Compound; Case; Theory; Result
gaseous CrO2Me2; name: dimethyldioxochromium; ωB97M-V//ωB97X-D3(BJ); "Cr 3d character of the excess-electron orbital in the relaxed anion 74 %; O 2p character of the excess-electron orbital in the relaxed anion 15 %; fraction of the excess-electron orbital not spanned by the occupied free-atom shells at the anion equilibrium geometry 5 %; root-mean-square radius of the excess electron's orbital at the optimized anion geometry 1.2 Å"
gaseous CrOCl3; name: trichlorooxochromium; ωB97M-V//ωB97X-D3(BJ); "Cr 3d character of the excess-electron orbital in the relaxed anion 59 %; Cl 3p character of the excess-electron orbital in the relaxed anion 29 %; O 2p character of the excess-electron orbital in the relaxed anion 8 %; fraction of the excess-electron orbital not spanned by the occupied free-atom shells at the anion equilibrium geometry 4 %; root-mean-square radius of the excess electron's orbital at the optimized anion geometry 1.5 Å"